Calculated properties

Q: What does HSE06 hybrid DFT give for an N vacancy near the SiO₂/polar-Al₀.₂₅Ga₀.₇₅N interfaces (3.9 Å into the Al0.25Ga0.75N from interface 1, the metal face, (0001), of Al0.25Ga0.75N against SiO2, at a site bonded to 2 Al + 2 Ga) (remark: one site in one model; a metastable level; includes a wider rearrangement of the stack; this method missed its lab check)?
A: The ε_vert(+2→+1) − E_VBM(Al₀.₂₅Ga₀.₇₅N) is 1.61 eV, the Franck-Condon shift in the final state of the +2 → +1 charge transition is 1.05 eV, the ε_vert(+1→+2) − E_VBM(Al₀.₂₅Ga₀.₇₅N) is -0.34 eV, the Franck-Condon shift in the final state of the +1 → +2 charge transition is 0.91 eV and the ΔQ (+2/+1) is 3.8 amu^½ Å.